DFT results

Task: estimate the DFT (r2SCAN) result for an O atom (bonded to 2 In and 1 Ga; 2.68 Å from the defect) at an O vacancy (charge 0; the missing O was bonded to 1 In, 1 Ga and 1 Zn; nearest metals In at 1.6 Å, Ga at 1.6 Å, Zn at 2.7 Å, Zn at 3.1 Å and Ga at 3.4 Å) in amorphous InGaZnO4 (remark: not checked against measurements; a learned potential made the glass; with the core hole its sign may differ).
Answer: O 1s binding energy shift in the initial-state approximation, relative to the O mean in the pristine film -0.56 eV and initial-state O 1s core-level binding energy shift relative to the same atom in the defect-free structure -0.14 eV